Calculated properties

compound, symmetry, method, result
trigonal Br₆CdCs₂Hg, "P3̄m1, No. 164", r²SCAN+rVV10, crystal density 5.18 g/cm^3; energy relative to competing phases 6 meV per atom; cohesive energy of the solid 2.59 eV atom⁻¹
L11 PtAg, R-3m, r2SCAN meta-GGA, crystal density 15.70 g/cm^3; energy relative to competing phases -26 meV per atom; cohesive energy of the solid 4.36 eV atom⁻¹; total DOS at the Fermi energy 0.39 per eV per atom